Computed values

## monoclinic In₂Ga₃BAl₂P₈ (space group Pm)
PBEsol results
directionally averaged hole effective mass (harmonic mean): 0.243 m0
Hill shear modulus: 47.00 GPa
E_VRH: 118.9 GPa
maximum phonon frequency at Γ (simulation cell): 606.3 cm^-1
enthalpy of mixing ΔH_mix from the Amm2 end members InGa₂AlP₄ and InB₂AlP₄: 20.63 meV atom⁻¹
ν_VRH: 0.265

## AsI3 (space group R-3)
LDA results
directionally averaged hole effective mass (harmonic mean): 0.900 m0

## Ag4Mg2Ge2Te5S3 (space group P1)
PBEsol results
directionally averaged hole effective mass (harmonic mean): 0.289 m0
enthalpy of mixing ΔH_mix from the Ama2 end members Ag₂MgGeS₄ and Ag₂MgGeTe₄: 24.44 meV atom⁻¹

## monoclinic ZrHf₂S₆ (space group C2/m)
PBE+D3(BJ) results
directionally averaged hole effective mass (harmonic mean): 0.647 m0
Hill shear modulus: 28.10 GPa
E_VRH: 68.06 GPa

## monoclinic GaIn₃Se₃S (space group Cm), atomically thin sheet, 2-layer
rev-vdW-DF2 results
directionally averaged hole effective mass (harmonic mean): 2.094 m0

## monoclinic Ga₂TeSe (space group Cm)
PBE+D3(BJ) results
directionally averaged hole effective mass (harmonic mean): 0.307 m0

## trigonal bismuth bromide (BiBr₃) (space group P3̄1m)
PBE+D3 results
directionally averaged hole effective mass (harmonic mean): 1.206 m0

## tetragonal TiHfPbSrO₆ (space group I4̄)
PBE results
remark: doubtful
directionally averaged hole effective mass (harmonic mean): 1.287 m0

## monoclinic Cd₂MgS₃ (space group Cm)
LAK results
directionally averaged hole effective mass (harmonic mean): 0.580 m0

## rhombohedral indium monotelluride (InTe) (space group R3m), atomically thin sheet, 1L
r²SCAN+D3(BJ) results
directionally averaged hole effective mass (harmonic mean): 2.946 m0

## monoclinic Zn₃Hg₂PbSe₆ (space group Cm)
rev-vdW-DF2 results
remark: doubtful
directionally averaged hole effective mass (harmonic mean): 0.584 m0

## triclinic NbTa₆SbN₈O₈ (space group P1)
LAK results
remark: doubtful
directionally averaged hole effective mass (harmonic mean): 2.306 m0

## monoclinic As₂PN₅ (space group Cm)
optB88-vdW results
directionally averaged hole effective mass (harmonic mean): 1.510 m0

## trigonal HfSSe (space group P3m1)
PBE+D3(BJ) results
directionally averaged hole effective mass (harmonic mean): 0.287 m0

## orthorhombic Zn₂MgCdO₄ (space group Amm2)
PBEsol results
directionally averaged hole effective mass (harmonic mean): 0.472 m0
Hill shear modulus: 27.02 GPa
E_VRH: 75.11 GPa
maximum phonon frequency at Γ (simulation cell): 574.8 cm^-1
enthalpy of mixing ΔH_mix from the Amm2 end members CdZn₃O₄ and CdMg₃O₄: -3.521 meV atom⁻¹
ν_VRH: 0.390

## rhombohedral AlInS₃ (space group R3c)
PBEsol results
directionally averaged hole effective mass (harmonic mean): 0.654 m0
Hill shear modulus: 39.21 GPa
E_VRH: 102.4 GPa
second-order elastic constant C11: 153.6 GPa
second-order elastic constant C12: 72.58 GPa
second-order elastic constant C13: 51.81 GPa

## Cs2TeSe2 (space group Cmc21)
revTPSS results
directionally averaged hole effective mass (harmonic mean): 1.713 m0

## rhombohedral BiSnSbTe₄ (space group R3m)
r2SCAN results
directionally averaged hole effective mass (harmonic mean): 0.071 m0

## monoclinic AgPS₃ (space group C2/m)
MS2 results
remark: doubtful
directionally averaged hole effective mass (harmonic mean): 1.725 m0

## BiSbSe2Te (space group R3m)
r²SCAN+D3(BJ) results
directionally averaged hole effective mass (harmonic mean): 0.305 m0

## YSc2GaAlN5 (space group Cm)
PBEsol results
directionally averaged hole effective mass (harmonic mean): 0.527 m0
enthalpy of mixing ΔH_mix from the Cm end members Y₃GaAlN₅ and Sc₃GaAlN₅: 26.82 meV atom⁻¹

## monoclinic H₁₆AsP₃F₄ (space group Cm)
r²SCAN+D3(BJ)-ATM results
remark: doubtful
directionally averaged hole effective mass (harmonic mean): 4.572 m0

## orthorhombic Cd₄SeS₂Te (space group Pmm2)
LDA results
remark: doubtful: the gap is so narrow that the bands may be inverted
directionally averaged hole effective mass (harmonic mean): 0.136 m0

## Al3GaTe2SeS (space group P3m1)
PBE+D3(BJ) results
directionally averaged hole effective mass (harmonic mean): 0.281 m0
enthalpy of mixing ΔH_mix from the P3m1 end members Ga₄Te₂SeS and Al₄Te₂SeS: -21.68 meV atom⁻¹